Computed values

MgSn2P2 in R-3m, No. 166 was studied in r²SCAN, where its density equals 4.809 g/cm³, its mean distance to the nearest neighbour equals 2.690 Å, its lattice constant a equals 3.935 Å, its lattice constant c equals 25.01 Å and its mean distance from the P site to its 6 nearest neighbours equals 2.718 Å.
Fe in Fm-3m was studied in PBEsol, where its density equals 9.375 g/cm³, its mean distance to the nearest neighbour equals 2.410 Å, its lattice constant a equals 3.408 Å and its mean distance from the Fe site to its 12 nearest neighbours equals 2.410 Å. In the lab, it shows a = 3.59 Å (γ, fcc). In the lab, Fe (α, Im-3m) shows a density of 7.87 g/cm³.
Within r²SCAN, MnAlSbS in R3m (remark: not the ground state) is found to have a density of 3.792 g/cm³, a mean distance to the nearest neighbour of 2.444 Å, a lattice constant a of 4.220 Å, a lattice constant c of 20.08 Å and a mean distance from the Mn site to its 4 nearest neighbours of 2.581 Å.
Ti4VIn3 in I4/mmm, No. 139 was studied in r²SCAN, where its density equals 6.812 g/cm³, its mean distance to the nearest neighbour equals 2.809 Å, its lattice constant a equals 4.580 Å, its lattice constant c equals 13.64 Å and its mean distance from the In site to its first shell of neighbours equals 3.019 Å.
Ca3Ni7SiGe in R-3m, No. 166 (R-3m-ordered, unlike-pair fraction 100%) was studied in r²SCAN, where its density equals 5.898 g/cm³, its mean distance to the nearest neighbour equals 2.495 Å, its lattice constant a equals 5.185 Å and its lattice constant c equals 45.84 Å.
Ti3Nb3Pt2 in Pmm2, No. 25 was studied in r²SCAN, where its density equals 10.17 g/cm³, its mean distance to the nearest neighbour equals 2.616 Å, its lattice constant a equals 5.103 Å, its lattice constant b equals 5.112 Å, its lattice constant c equals 5.083 Å and its mean distance from the Ti site to its 14 nearest neighbours equals 2.962 Å.
Within PBEsol, TaIrCo4 in F-43m, No. 216 (-1.5% isotropic strain within the (001) plane) is found to have a density of 14.45 g/cm³, a mean distance to the nearest neighbour of 2.415 Å, a shortest distance from Co to its first shell of neighbours of 2.276 Å, a longest distance from Co to its first shell of neighbours of 2.336 Å and a strain normal to the (001) plane of 1.325 %.
CaPbSn2Te4 in Imma, No. 74 (Imma-ordered, unlike-pair fraction 62%) was studied in HSE06, where its density equals 6.236 g/cm³, its mean distance to the nearest neighbour equals 3.210 Å, its lattice constant a equals 9.070 Å, its lattice constant b equals 12.85 Å and its lattice constant c equals 9.095 Å.